| Formula | Space group | System | Functional | Remark | Result |
|---|---|---|---|---|---|
| CdZnPt2F12 | P-1 | ε_biax = -4.5% in the (001) plane | DFT (PBE) | - | volume 14 Å³/atom |
| Ni3AuCu2Sn2 | Pm | ε_biax = +2.4% in the (001) plane | PET-OMat-S (machine-learned potential) | - | energy relative to the unstrained cell 7.697 meV/atom; mean in-plane stress, positive in tension 3.569 GPa |
| Ba2PbHfO6 | P4/mmm | - | DFT (PBE) | - | density 8.064 g/cm³; mean distance to the nearest neighbour 2.286 Å; lattice constant a 4.272 Å; lattice constant c 8.533 Å; mean distance from the Hf site to its 6 nearest neighbours 2.111 Å |
| Sc2SiGeO7 | Cm | - | MACE-MPA-0+D3(BJ) (machine-learned potential) | without LO-TO splitting | top optical phonon 1028 cm-1 |
| Ni2InSb | Immm | pressurized to 4 GPa | DFT (PBE) | - | longest distance from Ni to its first shell of neighbours 3.170 Å; change in volume -3.630 % |
| Nb2MnB2 | P4/mbm | - | r2SCAN meta-GGA | - | net moment 0.1 μB/atom |
| KYS2 | R-3m | - | DFT (PBE) | - | elastic constant C33 72.42 GPa; elastic constant C44 24.94 GPa; Poisson's ratio (Hill average) 0.235; longitudinal speed of sound in a polycrystal 5.140 km/s; transverse speed of sound in a polycrystal 3.024 km/s; elastic Debye temperature 336.0 K |
| MoVS2Se2 | P3m1 | - | DFT-LDA | - | density of states within about 0.2 eV of the Fermi level 0.558 states/eV per atom; largest spin moment on one atom 0.001 μB; spin polarisation near the Fermi level -32.55 % |